{"formula": "alpha-Al2O3", "sg": "R-3c", "case": "ruthenium-on-aluminum substitution, charge +2, spin 3/2, about C3 symmetry, nucleus: Al with 6 O at 1.80 to 2.08 Å, 2.74 Å from the atom with the most spin", "xc": "r2SCAN on HSE06 geometries", "remark": "the isotropic part lacks core polarization", "a_iso(²⁷Al) [MHz]": 1.04, "²⁷Al anisotropic hyperfine constant b (A∥ = a + 2b) [MHz]": 0.81}
{"formula": "AlN", "case": "titanium–sulfur defect pair (Ti_Al–S_N), charge 0, spin 1, about C3v symmetry, nucleus: Al with 3 N at 1.85 to 1.87 Å and 1 S at 2.20 Å, 3.76 Å from the atom with the most spin, mean of 3 alike", "xc": "PBEsol on HSE06 geometries", "remark": "the isotropic part lacks core polarization", "a_iso(²⁷Al) [MHz]": 14.1, "²⁷Al anisotropic hyperfine constant b (A∥ = a + 2b) [MHz]": 1.20}